Calculated properties

In the lab, unstrained Al2SiO5 (kyanite, P-1) shows a band gap of 9.4 eV (300 K, normal-incidence specular reflectance). Calculations on kyanite (Al<sub>2</sub>SiO<sub>5</sub>) (+3% uniaxial strain along [001], other dimensions held) with DFT (PBE) yield a calculated minimum direct band gap of 5.170 eV.

With revPBE, we obtain for Cs<sub>2</sub>PdC<sub>2</sub> (P-3m1) a calculated minimum direct band gap of 1.767 eV.